Calculated properties

1. elementary step (CH3)3CNH2* → CH3C(CH2)(CH3)NH2* + H* on C2H5-covered Ru(0001) with 4.9 preadsorbed C2H5 per nm², 1.02 nm² cell: r2SCAN+rVV10//rev-vdW-DF2 (remark: the same calculation in rev-vdW-DF2 missed its lab check on clean surfaces' barriers; the layer has a lower arrangement that the search missed; the layer rearranges into a higher form than its reference, and a lower one may exist; the search may have missed a lower arrangement of the layer) transition-state destabilisation relative to the clean surface, both energies referenced to the gas (positive = less stable) 1.14 eV
2. the reaction Rh(Me-amd)(CO)2* → Rh(Me-amd)(CO)* + CO* on Rh(111) precovered with 1.9 Me-amd per nm², 1.57 nm² cell, Me-amd: N,N'-dimethylacetamidinate: RPBE//rev-vdW-DF2 (remark: it binds differently on the clean surface; the top lies below the separated reactants or products) transition-state destabilisation relative to the clean surface, both energies referenced to the gas (positive = less stable) -0.06 eV